Computed values

r2SCAN+U predicts that Sr3Cu4Tc2O9 [Cmme] has a volume of 15.0 Å³/atom.
DFT (r2SCAN) gives hexagonal Ba3 La1 O9 Ru2 [P63/mmc] a volume of 15.5 Å³/atom.